Computed values

| formula | symmetry | functional | Eb (Wannier-Mott) [eV] | exciton Bohr radius (Wannier-Mott model) [angstrom] |
|---|---|---|---|---|
| HgBeSe2 | I-42d | the Wannier-Mott model (on r2SCAN's masses and permittivity) | 0.0222 | 41.3 |
| Bi4O4Se3 | Amm2 | the Wannier-Mott model (on r2SCAN's masses and permittivity) | 0.0351 | 18.6 |
| orthorhombic CaTiO3 | - | the Wannier-Mott model (on r2SCAN's masses and permittivity) | 0.195 | 6.6 |
| Ga2TeSe2 | I41md | the Wannier-Mott model (on r2SCAN's masses and permittivity) | 0.0695 | 15.7 |
| Ca3AsP2 | P-62m | the Wannier-Mott model (on r2SCAN's masses and permittivity) | 0.155 | 6.2 |
| orthorhombic BaSi2 | - | the Wannier-Mott model (on r2SCAN's masses and permittivity) | 0.046 | 15.3 |
| HgGa2Se2 | R-3m | the Wannier-Mott model (on r2SCAN's masses and permittivity) | 0.0243 | 40.6 |
| Tl2SrO4 | Pnma | the Wannier-Mott model (on r2SCAN's masses and permittivity) | 0.063 | 19.4 |